* F1 Nb1 O3 Rb2(100) slab (space group I4mm), 4.0 Å thick layer: PBEsol E<sub>vac</sub> − E<sub>CBM</sub> 1.0 eV
* HoSF (space group P4/nmm), (100) surface, 3.7 Å film: r2SCAN E<sub>vac</sub> − E<sub>CBM</sub> 5.4 eV
* Nb1 O4 Ti1(100) slab (space group Pmma), 5.8 Å thick layer: HSE06 E<sub>vac</sub> − E<sub>CBM</sub> 3.7 eV
* Mo3 S3 Se1 Te2 (space group Cm), freestanding sheet, 2 ML: HSE12s (remark: doubtful) E<sub>vac</sub> − E<sub>CBM</sub> 3.4 eV
* Ca1 I1 N1 Sr1(11-20) slab (space group R-3m), 9.6 Å thick layer: r2SCAN E<sub>vac</sub> − E<sub>CBM</sub> 2.0 eV
* Ge1 S1, In at the Ge position (In<sub>Ge</sub>) in a sheet, 1-in-16 replacement: r2SCAN (remark: doubtful) E<sub>vac</sub> − E<sub>CBM</sub> 5.1 eV
* CuGa2AsTe2 (space group I-4m2), (100) surface, 4.2 Å film: r2SCAN E<sub>vac</sub> − E<sub>CBM</sub> 3.8 eV
* rhombohedral HoOF(0001) slab, 6.3 Å thick layer: PBEsol E<sub>vac</sub> − E<sub>CBM</sub> 4.8 eV
* Bi1 Ca2 F1(110) slab (space group P2<sub>1</sub>/c), 10.6 Å thick layer: BEEF-vdW E<sub>vac</sub> − E<sub>CBM</sub> 3.3 eV
* Cs1 H1 Se1(110) slab (space group P2<sub>1</sub>/m), 10.8 Å thick layer: r2SCAN+SOC E<sub>vac</sub> − E<sub>CBM</sub> 1.2 eV
* BiSbSeTe2, Sn substituting for Sb in a sheet, 1 in 7: r2SCAN (remark: doubtful) E<sub>vac</sub> − E<sub>CBM</sub> 4.9 eV
* Al1 Ga1 In2 Se6(001) slab (space group C2/c), 5.3 Å thick layer: r2SCAN E<sub>vac</sub> − E<sub>CBM</sub> 3.9 eV
* S1 Se2 Te1 Zn4(11-20) slab (space group R3m), 4.0 Å thick layer: HSE06 E<sub>vac</sub> − E<sub>CBM</sub> 2.9 eV
* Mo1 N3 Y1(010) slab (space group P2<sub>1</sub>/m), 5.4 Å thick layer: PBEsol E<sub>vac</sub> − E<sub>CBM</sub> 3.1 eV
* Al2 As5 B1 Ga2(11-20) slab (space group R3m), 3.9 Å thick layer: HISS E<sub>vac</sub> − E<sub>CBM</sub> 3.6 eV
* thortveitite-type Mn<sub>2</sub>As<sub>2</sub>O<sub>7</sub>(110) slab, 15.7 Å thick layer: LDA (remark: not the ground state) E<sub>vac</sub> − E<sub>CBM</sub> 4.5 eV
* BeZn2Se2Te (space group P3m1), (11-20) surface, 9.9 Å film: HSE12s E<sub>vac</sub> − E<sub>CBM</sub> 3.2 eV
* Ca2 O4 Si1(001) slab (space group C2/c), 11.9 Å thick layer: r2SCAN E<sub>vac</sub> − E<sub>CBM</sub> 2.1 eV
* Cl1 F2 Na1(10-10) slab (space group R-3m), 8.6 Å thick layer: HSE06 E<sub>vac</sub> − E<sub>CBM</sub> 4.3 eV
* Co1 P1 S1(010) slab (space group P2<sub>1</sub>/c), 13.4 Å thick layer: r2SCAN+rVV10 E<sub>vac</sub> − E<sub>CBM</sub> 4.9 eV
* Pb5 S7 Sn2(001) slab (space group P-1), 9.2 Å thick layer: SOGGA E<sub>vac</sub> − E<sub>CBM</sub> 4.0 eV
* As3 Ge1 In1 Zn1(010) slab (space group Cm), 6.1 Å thick layer: SOGGA E<sub>vac</sub> − E<sub>CBM</sub> 4.7 eV
* S1 Se1 Sn1 Zn1, freestanding sheet: PBEsol (remark: doubtful) E<sub>vac</sub> − E<sub>CBM</sub> 3.9 eV
* Na2 Ni1 O2 Rb1(100) slab (space group I4/mmm), 9.3 Å thick layer: r2SCAN+rVV10 E<sub>vac</sub> − E<sub>CBM</sub> 1.6 eV
* Be1 Hg1 Te5 Zn3(100) slab (space group Imm2), 8.5 Å thick layer: r2SCAN E<sub>vac</sub> − E<sub>CBM</sub> 3.6 eV
* Mo2 Se1 Te3 (space group C2/m), freestanding sheet, 2 ML: r2SCAN+rVV10 E<sub>vac</sub> − E<sub>CBM</sub> 4.1 eV
* La1 O4 Ta1(110) slab (space group Cmc2<sub>1</sub>), 11.4 Å thick layer: PBEsol E<sub>vac</sub> − E<sub>CBM</sub> 1.8 eV
* La1 P1 Te1, (010) surface slab, around 8 Å in thickness, indices relative to the ordered structure's axes: r2SCAN E<sub>vac</sub> − E<sub>CBM</sub> 4.3 eV
* AgBSe2 (space group I-42d), (110) surface, 6.0 Å film: r2SCAN+D3(BJ)-ATM E<sub>vac</sub> − E<sub>CBM</sub> 3.7 eV
* Br2 Cl4 Rb2 Zr1(101) slab (space group I4/m), 11.9 Å thick layer: PBEsol E<sub>vac</sub> − E<sub>CBM</sub> 3.4 eV
* Hf3 S10 Ti2, Se at the S position (Se<sub>S</sub>) (site 3 of 5) in a sheet, 1-in-20 replacement: r2SCAN+D3(BJ) E<sub>vac</sub> − E<sub>CBM</sub> 5.6 eV
* K2LiScCl6 (space group I4/m), (100) surface, 13.8 Å film: MS0 E<sub>vac</sub> − E<sub>CBM</sub> 3.2 eV